Calculated properties

compound & space group & system & functional & remark & result \\
\hline
baddeleyite-type hafnia & - & Ta-for-Hf substitution paired with H at an interstitial site, total magnetic moment 1 μB for q = +1 and 0 μB for q = 0, metastable configuration at q = +1 & r²SCAN & one charge is never the lowest (negative U); one vibration describes it poorly; the host also self-traps holes; from an extrapolated curve; such barriers missed their lab check, and real ones can be far lower & height of the crossing point above the initial-state minimum in the configuration coordinate diagram, hole capture at q = 0 0.02 eV; hole capture barrier from Marcus theory (initial charge state 0) 0.02 eV \\
beta-silicon nitride & - & Ge-for-Si substitution paired with H at an interstitial site, spin state with total moment 1 μB for defect charge 0 and 0 μB for defect charge -1 & HSE & it has rearranged away from the named sites; one charge is never the lowest (negative U); such barriers missed their lab check, and real ones can be far lower & classical thermal barrier for electron capture from the 1D configuration-coordinate model, starting charge state 0 1.04 eV; Marcus-theory energy barrier to electron capture, initial charge 0 1.23 eV; height of the crossing point above the initial-state minimum in the configuration coordinate diagram, hole capture at q = -1 0.60 eV; hole capture barrier from Marcus theory (initial charge state -1) 0.35 eV \\
gallium arsenide & - & Te-for-As substitution paired with an As vacancy, spin state with total moment 1 μB for defect charge +1 and 0 μB for defect charge 0 & r²SCAN & one charge is never the lowest (negative U); one vibration describes it poorly; from an extrapolated curve; such barriers missed their lab check, and real ones can be far lower & height of the crossing point above the initial-state minimum in the configuration coordinate diagram, hole capture at q = 0 0.05 eV; hole capture barrier from Marcus theory (initial charge state 0) 0.03 eV \\
IGZO & P2/m & Mg-for-Zn substitution paired with an In vacancy, ordered-cation cell, In site, coordination number 6 (O), d$_{avg}$ = 2.19 Å, M = 1 μB (q = -2), M = 0 μB (q = -3) & DD-r²SCAN & the same atoms are lower as another defect; the pair isn't bound at some charges; such barriers missed their lab check, and real ones can be far lower & classical thermal barrier for electron capture from the 1D configuration-coordinate model, starting charge state -2 0.06 eV; Marcus-theory energy barrier to electron capture, initial charge -2 0.07 eV; hole capture barrier from Marcus theory (initial charge state -3) 0.15 eV \\
BN & F-43m & C on B's site, net spin 1 μB at charge 0 and 0 μB at charge -1 & DD-r²SCAN & one charge is never the lowest (negative U); such barriers missed their lab check, and real ones can be far lower & classical thermal barrier for electron capture from the 1D configuration-coordinate model, starting charge state 0 0.01 eV \\
MgO & Fm-3m & Pd on Mg's site, net spin 1 μB at charge -1 and 0 μB at charge -2 & DD-r²SCAN & such barriers missed their lab check, and real ones can be far lower & classical thermal barrier for electron capture from the 1D configuration-coordinate model, starting charge state -1 0.00 eV; Marcus-theory energy barrier to electron capture, initial charge -1 0.00 eV \\
alpha-SnO & P4/nmm & vacancy of O, net spin 1 μB at charge +1 and 0 μB at charge 0 & r²SCAN & one charge is never the lowest (negative U); the carrier changes its orbital on the way; such barriers missed their lab check, and real ones can be far lower & classical thermal barrier for electron capture from the 1D configuration-coordinate model, starting charge state +1 0.00 eV \\
ordered Hf$_{0.5}$Zr$_{0.5}$O$_{2}$ & Pc & N at an interstitial site, total magnetic moment 1 μB for q = +2 and 0 μB for q = +1, metastable configuration at q = +1 & HISS & from an extrapolated curve; such barriers missed their lab check, and real ones can be far lower & classical thermal barrier for electron capture from the 1D configuration-coordinate model, starting charge state +2 1.14 eV \\